Simulation summary

compound & space group & method & result & experiment \\
\hline
Nb2Ni3Se8 & Pbam, orthorhombic & r²SCAN & ρ_calc 5.88 g/cm3; formation energy ΔEcp relative to the most competing phases -41 meV atom⁻¹; cohesive energy of the solid 4.32 eV/atom & - \\
CaNi4O6 & Cmcm, orthorhombic & r²SCAN+rVV10 & ρ_calc 5.81 g/cm3; formation energy ΔEcp relative to the most competing phases 43 meV atom⁻¹; cohesive energy of the solid 5.08 eV/atom; DOS at the Fermi level 0.28 per eV per atom & - \\
half-Heusler TiPtSn & F-43m, cubic & r²SCAN & ρ_calc 10.14 g/cm3; formation energy ΔEcp relative to the most competing phases -259 meV atom⁻¹; cohesive energy of the solid 5.48 eV/atom & - \\
Nb2Te & P4/nmm, tetragonal & r²SCAN & ρ_calc 7.80 g/cm3; formation energy ΔEcp relative to the most competing phases 6 meV atom⁻¹; cohesive energy of the solid 5.38 eV/atom; DOS at the Fermi level 0.77 per eV per atom & - \\
LaAg10Zn2 & C2/m, monoclinic & r²SCAN & ρ_calc 9.33 g/cm3; formation energy ΔEcp relative to the most competing phases 9 meV atom⁻¹; cohesive energy of the solid 2.85 eV/atom; DOS at the Fermi level 0.39 per eV per atom & - \\
CsNbN2 & Fd-3m, cubic & r²SCAN & ρ_calc 4.79 g/cm3; formation energy ΔEcp relative to the most competing phases 7 meV atom⁻¹ & - \\
NiHfBr6 & R3, rhombohedral & r²SCAN+U & ρ_calc 4.90 g/cm3; formation energy ΔEcp relative to the most competing phases 1 meV atom⁻¹ & - \\
ordered CdTe0.2S0.8 & I-4m2, tetragonal & r²SCAN+rVV10 & ρ_calc 5.08 g/cm3; formation energy ΔEcp relative to the most competing phases 23 meV atom⁻¹; cohesive energy of the solid 2.85 eV/atom & - \\
ZrSnF6 & Cmme, orthorhombic & r²SCAN+rVV10 & ρ_calc 4.88 g/cm3; formation energy ΔEcp relative to the most competing phases 7 meV atom⁻¹; cohesive energy of the solid 5.31 eV/atom & ZrSnF6 (phase not stated): density 4.21 g/cm³ (298 K) \\
V5C2 & C2/c, monoclinic & r²SCAN & ρ_calc 6.25 g/cm3; formation energy ΔEcp relative to the most competing phases 34 meV atom⁻¹; cohesive energy of the solid 5.94 eV/atom; DOS at the Fermi level 0.39 per eV per atom & - \\
Ca(N3)2 & Fddd & r²SCAN+rVV10 & ρ_calc 2.28 g/cm3; formation energy ΔEcp relative to the most competing phases 74 meV atom⁻¹; cohesive energy of the solid 4.69 eV/atom & density 2.2 g/cm³ \\
Mg2HgTe3 & Cc, monoclinic & r²SCAN+rVV10 & ρ_calc 5.17 g/cm3; formation energy ΔEcp relative to the most competing phases 12 meV atom⁻¹; cohesive energy of the solid 2.71 eV/atom & - \\